DFT results

r2SCAN+rVV10 run on BiIn2Se (space group I41/amd, no. 141) finished: bulk modulus K = 56 GPa